r2SCAN meta-GGA run on AgCuGa2Se2Te2 (space group C2, #5) finished: computed maximum gap around the Fermi energy = 0.583 eV, computed HOMO-LUMO gap = 0.583 eV
N12-SX run on TaRu3, slab cut parallel to the (0001) plane, about 9 Å thick, with Rh for the outermost Ru (remark: doubtful) finished: E_vac − EF = 4.02 eV